- Ca(HO2)(H2O)6⁺ (aq), distorted dodecahedral, singlet, ligand bound by 1 O and 1 OH, protonated at coordinated O; ligand, in any protonation state: peroxide: ωB97M-V/SMD//B3LYP-D4 with no outer waters Ca–ligand Wiberg bond order (O donor) 0.08, Wiberg bond order from Ca to the ligand's OH 0.04, lowest Wiberg index between calcium and an aqua ligand 0.05, largest Ca–water Wiberg bond order 0.06
- gas-phase dissociative ionization e⁻ + Bi(OMe)3 → Bi(OMe)2⁺ + OCH3 + 2 e⁻: CCSD(T)//ωB97X-D3(BJ) (remark: not checked against measurements) thermodynamic threshold energy at 0 K 9.94 eV
- α-cristobalite SiO2(101) surface with a single-silanol density of 4.9 nm⁻², reaction O-Sn(NMe2)3* + H → O-Sn(NMe2)2(NMeCH2)* + H2 (hydrogen abstraction by a radical; following O-H* + Sn(NMe2)4 → O-Sn(NMe2)3* + HNMe2; the grafted Sn is bonded to one O of the surface), 1.63 nm² cell: ωB97M-V//r2SCAN+rVV10 (remark: not checked against measurements) ΔE_ads before reaction (negative if bound) 0.18 eV, reaction energy ΔE, separated reactants → separated products -0.53 eV, reaction energy excluding product desorption (separated reactants to adsorbed products) -0.57 eV, energy needed to release the adsorbed product into the gas phase 0.04 eV
- bare tungsten(110), tetrakis(ethylmethylamido)hafnium adsorbed on a full inhibitor layer of butanethiol (bound by BuSH → C4H9* + S* + ½ H2; 2.7 per nm²), 1.48 nm² cell, gas at 10 Pa: transition-state theory on rev-vdW-DF2//r2SCAN+rVV10 (remark: not checked against measurements; its electronic state is in doubt; with estimated vibrations) log₁₀ of the equilibrium fractional surface coverage of the undissociated molecule at 250 °C, reactions excluded -8.1